Calculations on orthorhombic carbon disulfide (Cmce) (at a pressure of 1.5 GPa) with rVV10 yield an average volume per atom of 22.1 Å3/atom. With HSE12s, we obtain for monoclinic Ba₃Sr₃Pb₂SbGe₃ (C2) ((010)-plane biaxial strain: -2%) a theoretical E_g of 0.00 eV. With SevenNet-0 (machine-learned potential), we obtain for tetragonal Ca₅Au₄Ga (P4/mmm) (remark: without LO-TO splitting) a highest phonon wavenumber at q = 0 (without LO–TO splitting) of 166 cm-1. With r2SCAN+D3(BJ), we obtain for monoclinic C₂HgN₂S₂ (C2/m) a m_h* (harmonic average over directions) of 1.050 m₀.